[M08-SO] In5AlP5Sb (Pmm2), +2% uniaxial strain along [100]: calculated smallest direct gap = 2.370 eV
[HSE] Hg2Zn4S2Te3Se (Cm): calculated smallest direct gap = 0.560 eV
[r²SCAN] Sr₃TiGeO₇ (I4mm): calculated smallest direct gap = 2.742 eV
[B3LYP] Ag₂ZnSiSSe₃ (Cm), +2.4% biaxial strain in (001), no Poisson relaxation: calculated smallest direct gap = 2.077 eV